Calculated properties

Calculations on PtCoO2 (space group R-3m) (+1.5% biaxial strain in the (10-10) plane) with DFT (PBEsol) (remark: without LO-TO splitting) yield a highest phonon wavenumber at q = 0 (without LO–TO splitting) of 669 cm^-1. When unstrained PtCoO2 (delafossite, R-3m) is measured, the highest zone-centre phonon is 728 cm⁻¹ (A1g, highest of Raman-active modes only, Raman scattering). With MACE-MPA-0 (machine-learned potential), we obtain for Hf3AuAl3Si2 (space group P-62m) (remark: without LO-TO splitting) a highest phonon wavenumber at q = 0 (without LO–TO splitting) of 357 cm^-1. Calculations on In4Al3As2P5 (space group R3m, rhombohedral) with PET-OMat-S (machine-learned potential) (remark: without LO-TO splitting) yield a highest phonon wavenumber at q = 0 (without LO–TO splitting) of 431 cm^-1. Calculations on VMnIrNi (space group Pmmm) (-1% uniaxial strain along [100]) with MACE-MPA-0 (machine-learned potential) (remark: without LO-TO splitting) yield a highest phonon wavenumber at q = 0 (without LO–TO splitting) of 256 cm^-1. Calculations on V2Al (space group Cmcm, orthorhombic) with PET-MAD-S 1.6 (machine-learned potential) (remark: without LO-TO splitting) yield a highest phonon wavenumber at q = 0 (without LO–TO splitting) of 392 cm^-1. With DFT (r2SCAN), we obtain for Ca3SeO6 (space group R-3, rhombohedral) (remark: without LO-TO splitting) a highest phonon wavenumber at q = 0 (without LO–TO splitting) of 738 cm^-1. With DFT (r2SCAN), we obtain for AgMnO2 (space group C2/m, monoclinic) (-1% biaxial strain in the (100) plane) (remark: not the ground state; without LO-TO splitting) a highest phonon wavenumber at q = 0 (without LO–TO splitting) of 642 cm^-1. With DFT (LDA), we obtain for ordered ZnS0.5Se0.5 (space group P-4m2, tetragonal) (remark: without LO-TO splitting) a highest phonon wavenumber at q = 0 (without LO–TO splitting) of 325 cm^-1. Calculations on cubic Heusler Mn3Ga with hybrid DFT (HSE06) (remark: doubtful; without LO-TO splitting) yield a highest phonon wavenumber at q = 0 (without LO–TO splitting) of 209 cm^-1. With MACE-MPA-0 (machine-learned potential), we obtain for GaPOS3 (space group P1, triclinic) (remark: without LO-TO splitting) a highest phonon wavenumber at q = 0 (without LO–TO splitting) of 925 cm^-1. With hybrid DFT (HSE06), we obtain for Mo2Pb3Sb (space group Fmm2, orthorhombic) (on the lattice of Mo2Sn3Sb) (remark: without LO-TO splitting) a highest phonon wavenumber at q = 0 (without LO–TO splitting) of 236 cm^-1. Calculations on KLa2F7 (space group Cmmm, orthorhombic) with PET-MAD-S 1.6 (machine-learned potential) (remark: without LO-TO splitting) yield a highest phonon wavenumber at q = 0 (without LO–TO splitting) of 483 cm^-1. With SevenNet-0 (machine-learned potential), we obtain for V3Rh2Pt (space group P4/mmm, tetragonal) (remark: without LO-TO splitting) a highest phonon wavenumber at q = 0 (without LO–TO splitting) of 275 cm^-1. Calculations on ordered Sn0.25Si0.75 (space group Cm, monoclinic) (+1.5% biaxial strain in the (001) plane) with DFT (PBEsol) (remark: without LO-TO splitting) yield a highest phonon wavenumber at q = 0 (without LO–TO splitting) of 470 cm^-1. With SevenNet-0 (machine-learned potential), we obtain for BaSnAs (space group P21/m, monoclinic) (remark: without LO-TO splitting) a highest phonon wavenumber at q = 0 (without LO–TO splitting) of 174 cm^-1. Calculations on Li5NBr2 (space group Immm, orthorhombic) (at 12 GPa) with DFT (PBEsol) (remark: without LO-TO splitting) yield a highest phonon wavenumber at q = 0 (without LO–TO splitting) of 827 cm^-1.